Task: estimate the r2SCAN result for KBaTa₂O₆ in Fm3̄m.
Answer: ΔHf -3.10 eV atom⁻¹

Task: estimate the LDA result for C₁₀H₁₀Cl₂HgN₆O₂ in P1̄ (under an applied pressure of 6 GPa).
Answer: computed minimum direct energy gap 1.562 eV

Task: estimate the r2SCAN result for NiAg₂Cu₃Sn₆ in P3m1.
Answer: density of states within about 0.4 eV of the Fermi energy 0.361 states/eV per atom

Task: estimate the r2SCAN result for PdTaF₆ in Fm3̄m (under an applied pressure of 4 GPa).
Answer: unit-cell edge length a 8.352 Å, ρ_calc 4.576 g/cm3, average nearest-neighbor distance ⟨dNN⟩ 1.945 Å, shortest center-to-vertex distance in the F coordination polyhedron 1.897 Å, distance from F to its farthest first-shell neighbor 1.897 Å and volume change -7.815 %

Q: What does MACE-MPA-0 (machine-learned potential) give for MoMnIr₂ in P4/mmm?
A: The bulk elastic modulus is 255 GPa.

Q: What does LDA give for Sn in Cmcm (+3% biaxial strain in the (001) plane, other dimensions held)?
A: The density of states within about 0.4 eV of the Fermi energy is 0.171 states/eV per atom.

Q: What does r2SCAN give for ordered Sn₃.₅Ge₂.₅C in Cm?
A: The average C-site bond length (4 nearest neighbors) is 2.189 Å.

Task: estimate the MS-B86bl result for TaAs₂ in C2/m ((001) biaxial strain, ε = +1%).
Answer: computed VBM–CBM gap 0.00 eV

Task: estimate the PBEsol result for Ti₆Pb₂O in P3̄m1.
Answer: unit-cell edge length a 5.936 Å, unit cell dimension c 4.760 Å, ρ_calc 8.205 g/cm3 and average nearest-neighbor distance ⟨dNN⟩ 2.273 Å

Task: estimate the SevenNet-l3i5 (machine-learned potential) result for BaSr3Mg4Bi4S2 in Amm2.
Answer: lowest zone-center optical phonon frequency (negative if imaginary) 44.67 cm-1

Q: What does r2SCAN give for La2Ag4Al3Si in P-4m2?
A: The ΔHf is -0.35 eV atom⁻¹.

Task: estimate the RPA@r2SCAN result for VRu₂MoN₄ in P3m1.
Answer: ΔHf 0.03 eV atom⁻¹

Q: What does r2SCAN give for InAs in Pa3̄?
A: The average nearest-neighbor distance ⟨dNN⟩ is 2.617 Å, the unit-cell edge length a is 7.475 Å and the average In-site bond length (4 nearest neighbors) is 2.675 Å.

Task: estimate the r2SCAN result for B2 NiHf in Pm3̄m.
Answer: volume 15.7 Å3/atom

Q: What does LDA give for In₃PAs₂ in I4̄m2?
A: The ΔHf is -0.21 eV atom⁻¹.

Task: estimate the r2SCAN+rVV10 result for TaMo₃Se₈ in P6̄m2 ((0001) biaxial strain, ε = -1.6%).
Answer: density of states within about 0.4 eV of the Fermi energy 0.212 states/eV per atom

Q: What does PET-OMat-S (machine-learned potential) give for Nb₂AgO₆ in P1̄?
A: The GH is 42.59 GPa, the VRH Young's modulus is 111.4 GPa, the isotropic Poisson ratio (VRH) is 0.308, the isotropic aggregate VP is 5.463 km/s, the transverse elastic wave velocity in the polycrystal is 2.876 km/s and the Debye temperature from elastic constants is 397.6 K.

Task: estimate the r2SCAN+rVV10 result for CaNbVO₆ in Cm (remark: doubtful).
Answer: directionally averaged hole effective mass (harmonic mean) 4.072 m₀

Task: estimate the PBEsol result for Pt₂Al₃ in P3̄m1 (uniaxial strain ∥ [0001]: +1.2%).
Answer: computed VBM–CBM gap 0.00 eV

Q: What does PBEsol give for NbWCr₄ in Pmma?
A: The computed VBM–CBM gap is 0.00 eV.

Q: What does MACE-MPA-0 (machine-learned potential) give for Co4Pd3Cu in Immm?
A: The volume is 13.0 Å3/atom.

Q: What does PBEsol give for AgCuHgGeSe4 in Ama2?
A: The volume is 24.4 Å3/atom.

Task: estimate the PBEsol result for YScTe in P4/nmm (remark: without LO-TO splitting).
Answer: highest phonon wavenumber at q = 0 (without LO–TO splitting) 272 cm-1

Task: estimate the SCAN0 result for C10H18Br2N4S2Sn in P-1.
Answer: computed minimum direct energy gap 5.471 eV